Within r2SCAN+rVV10, NbTe3 (space group Cmcm) is found to have a modulus of rigidity of 26.2 GPa, a modulus of elasticity of 65.3 GPa, a ν of 0.25, a D_calc of 7.37 g cm⁻³, a bulk modulus B of 38.2 GPa and an A^U of 2.6.